VCr3 in Cmcm, (001) surface, 4.0 Å film / optPBE-vdW / density of states within about 0.2 eV of the Fermi level 1.398 states/eV per atom
Nb2Ni3Si in R-3m, neutral Nb vacancy, 24-atom cell / r²SCAN / mean outward shift of the defect site's first shell of neighbours -0.041 Å / largest shift of a host atom 0.217 Å
tetragonal AlCuNb in No. 107, neutral niobium-site vacancy (VNb), calculated in a cell of 27 atoms / PBEsol / density of states within about 0.4 eV of the Fermi level 0.456 states/eV per atom
orthorhombic PtY2Si3 in No. 69, lanthanum on the yttrium site (LaY) (next to 4 Pt and 8 Si), 1-in-8 replacement / PBEsol / density of states within about 0.4 eV of the Fermi level 0.368 states/eV per atom
scheelite-type lutetium vanadate in No. 88, dysprosium on the lutetium site (Dy(Lu)), 12.5% Dy-doped / r²SCAN / net spin moment of the cell 5 μB / largest spin moment on one atom 4.856 μB
trigonal NaKCsP in No. 164, (10-10) slab, film thickness 9.0 Å / HSE12s / ionization potential 1.93 eV
orthorhombic magnesium heptaboride (MgB7) in No. 74, scandium on the magnesium site (ScMg) (12-fold site), 1-in-4 replacement / r2SCAN+D3(BJ)+SOC / substitution energy -0.62 eV
cubic Ti3Ge in No. 223, antimony on the germanium site (SbGe), 1-in-8 replacement / r²SCAN / density of states within about 0.4 eV of the Fermi level 1.329 states/eV per atom
Ir5Cr, (10-10) surface slab, film thickness ca. 12 Å, Miller–Bravais indices {11-20} in the hexagonal parent, Ni substitution at the outermost Ir positions / r²SCAN (remark: doubtful: the cells may be in different spin or electronic states, so their differences needn't come from the stated change) / density of states within about 0.2 eV of the Fermi level 0.948 states/eV per atom
trigonal Mo4TaCN4 in No. 156, phosphorus on the carbon site (PC), 1-in-4 replacement / PBEsol / substitution energy 0.95 eV
ZrTi6Ge4 in C2/m, Si substituting for Ge (10-fold site), 1 in 12 / r²SCAN / lattice constant a 9.452 Å / lattice constant b 5.457 Å / lattice constant c 7.708 Å / mean distance from the doped site to its 10 nearest neighbours 2.706 Å / change in volume per atom -0.282 %
hexagonal Ni3Nb in No. 194 / HSE06 / elastic Debye temperature 480.7 K
orthorhombic IrNb in No. 51 / r2SCAN+SOC / density of states within about 0.4 eV of the Fermi level 0.853 states/eV per atom
orthorhombic ZnMgO2 in No. 65, fluorine on the oxygen site (FO) (site 3 of 4), 1-in-12 replacement / r2SCAN+D3(BJ) / substitution energy 1.48 eV
La3Al3Ga2SnO14 in P321 / PBEsol / volume 12.8 Å³/atom
monoclinic Al4InAs2Sb3 in No. 8 / optB86b-vdW / theoretical widest gap near the Fermi level 0.860 eV / theoretical gap between filled and empty levels 0.860 eV
orthorhombic CdCu2Ca5 in No. 69, sodium on the calcium site (NaCa) (9-fold site), 1-in-20 replacement / r²SCAN / lattice constant a 11.11 Å / lattice constant b 11.18 Å / lattice constant c 14.71 Å / mean distance from the doped site to its 9 nearest neighbours 3.400 Å / change in volume per atom -0.426 %
TiNb4C4 in I4/m / PBEsol / density of states within about 0.4 eV of the Fermi level 0.432 states/eV per atom
monoclinic Au4Ta in No. 12, neutral gold on the tantalum site (AuTa), calculated in a cell of 30 atoms / PBEsol / density of states within about 0.4 eV of the Fermi level 0.506 states/eV per atom
TlAsSe3 in P21, (100) surface, 19.1 Å film / PBEsol / surface energy 0.27 J/m2
trigonal Rh7Ir2 in No. 162, (11-20) slab, film thickness 9.3 Å / PBEsol / surface energy 2.85 J/m2
cubic IrRuZrSc in No. 216, (110) slab, film thickness 6.8 Å / r²SCAN (remark: doubtful) / density of states within about 0.2 eV of the Fermi level 0.754 states/eV per atom
trigonal AuPt2 in No. 164 / SG4 / volume 15.6 Å³/atom
Hf3S3Se2Te in R3, sheet, 2 layers / r2SCAN+rVV10 / ionization potential 5.70 eV
tetragonal Ag3NiHf2 in No. 99 / PBEsol / volume 16.9 Å³/atom
CsAuC2 in P4/mmm / r2SCAN+rVV10+SOC / formation energy 0.13 eV/atom
monoclinic Sn3Hf2Se10 in No. 12, isolated sheet, 2L / SG4 / work function 5.82 eV
orthorhombic Zr2TeSe in No. 26 / PBEsol / density of states within about 0.4 eV of the Fermi level 0.439 states/eV per atom / shear modulus (Hill average) 48.88 GPa / Young's modulus (Hill average) 126.7 GPa / highest zone-centre vibration of the computed cell 239.8 cm⁻¹ / Poisson's ratio (Hill average) 0.296 / longitudinal speed of sound in a polycrystal 4.793 km/s
monoclinic AgIBr2 in No. 12 / r²SCAN / volume 31.8 Å³/atom
orthorhombic GaFeCaO4 in No. 63 / LDA+U / theoretical widest gap near the Fermi level 2.424 eV / theoretical gap between filled and empty levels 2.424 eV
orthorhombic In3Sr5 in No. 69, tin on the indium site (SnIn) (site 1 of 3), 1-in-12 replacement / MACE-MPA-0 (machine-learned potential) / substitution energy -0.75 eV
Co3Al4 in R-3m / PET-OMat-S (machine-learned potential) / elastic constant C44 76.99 GPa / Poisson's ratio (Hill average) 0.257 / longitudinal speed of sound in a polycrystal 7.032 km/s / transverse speed of sound in a polycrystal 4.023 km/s / elastic Debye temperature 566.0 K